When BeCuS2 (I-42d) is calculated with r²SCAN+rVV10 (remark: the magnetic order is undecided), the total magnetic moment per atom is 0.1 μB per atom.

We ran r²SCAN+rVV10 on Rb2MgCl4 (I4/mmm) and found that its total magnetic moment per atom is 0.0 μB per atom.

When AgTe3 (Im-3m) is calculated with rev-vdW-DF2, the total magnetic moment per atom is 0.0 μB per atom.

When TiLaSrO4 (I4mm) is calculated with r2SCAN, the total magnetic moment per atom is 0.0 μB per atom.